{"compound": "Cu₅O₅N", "space_group": "P-1, triclinic", "method": "r2SCAN+U+rVV10", "largest site-resolved magnetic moment [Bohr magnetons]": 0.64, "μ_0M_s [T]": 0.00, "FM stabilisation energy against the most favourable competing order [meV per magnetic atom]": -42}
{"compound": "Ca3Zr4O4", "space_group": "P-3m1", "system": "(01-11) surface", "method": "DFT-r2SCAN", "E_vac − EF [eV]": 3.0}
{"compound": "Ir₅Si₄", "space_group": "P-3m1, trigonal", "system": "(0001) slab", "method": "DFT-r2SCAN", "E_vac − EF [eV]": 5.3}
{"compound": "inverse spinel magnesium gallate", "space_group": "Imma, orthorhombic", "experiment": "MgGa2O4 (spinel, Fd-3m): density 5.298 g/cm³ (X-ray density)", "method": "DFT-HSE06", "calculated minimum direct band gap [eV]": 4.55, "calculated band gap with SOC [eV]": 4.55, "crystallographic density Dx [g/cm3]": 5.35, "ΔE vs. competing phases [meV/atom]": 6}
{"compound": "Hf7O8N4", "space_group": "P-1", "method": "DFT-r2SCAN", "shear modulus G [GPa]": 89, "Young's modulus E [GPa]": 235}
{"compound": "BiTeOF7", "space_group": "P-1", "method": "DFT-HSE06", "calculated minimum direct band gap [eV]": 5.55, "crystallographic density Dx [g/cm3]": 4.34}
{"compound": "LuPt₂In", "space_group": "P6₃/mmc, hexagonal", "system": "compare: mixture", "method": "RPBE", "volume calculated with the RPBE functional [Å³ per atom]": 20.59, "E_form (GGA-RPBE) [eV/atom]": -0.920}
{"compound": "Ta₂MoTe₂S₄", "space_group": "R-3m, rhombohedral", "method": "r2SCAN+rVV10", "V/N [Å³ per atom]": 21}